DFT results

Compound  Symmetry  Method  ΔH<sub>f</sub> [eV/atom]
Ag<sub>2</sub>Ir<sub>5</sub> intermetallic  I4/mmm, #139  PET-MAD-S 1.6 (machine-learned potential)  0.13